{"formula": "Ba4Nb4O11", "sg": "P4/mmm", "case": "(110) surface", "xc": "r²SCAN", "surface energy [J/m²]": 1.24}
{"formula": "Ba5Bi2O2", "sg": "P4/mmm", "case": "(112) facet", "xc": "r2SCAN+rVV10", "surface energy [J/m²]": 0.59}